1. alpha-quartz silicon dioxide, Ag dopant on a Si site (Ag<sub>Si</sub>), μ<sub>tot</sub>(q = -2) = 1 μB, μ<sub>tot</sub>(q = -3) = 0 μB, q = -2 in a metastable atomic configuration: DD-r²SCAN (remark: an unsure charge correction; such values missed their lab check) vertical emission energy if radiative (electron capture at charge -2) 1.34 eV, vertical photoionization energy (electron release from charge -3) 4.68 eV, vertical emission energy if radiative (hole capture at charge -3) 5.90 eV, vertical photoionization energy (hole release from charge -2) 9.24 eV